DFT results

r2SCAN run on chalcopyrite CuGaTe2, temperature: 300, doping: 20 finished: Fermi surface complexity factor at 300 K for an electron concentration of 10²⁰ cm⁻³ = 4.3, n-type PF_best/PF_worst at 300 K and the optimal doping for the best axis = 1.3, complexity factor (p-type, 10²⁰ carriers/cm³, 300 K) = 1.7, p-type PF_best/PF_worst at 300 K and the optimal doping for the best axis = 1.0
r2SCAN run on kesterite Cu2ZnGeTe4, temperature: 300, doping: 20 finished: Fermi surface complexity factor at 300 K for an electron concentration of 10²⁰ cm⁻³ = 1.7, n-type PF_best/PF_worst at 300 K and the optimal doping for the best axis = 1.3, complexity factor (p-type, 10²⁰ carriers/cm³, 300 K) = 1.7, p-type PF_best/PF_worst at 300 K and the optimal doping for the best axis = 1.1, two-signed thermopower at 300 K = -23 uV/K